First-principles data

formula, space group, system, functional, electronic density of states near the Fermi level (within about 0.2 eV) [states/eV per atom]
Ta₅WCo₄, "P4/mmm, No. 123", at 3 gigapascals, rev-vdW-DF2, 1.069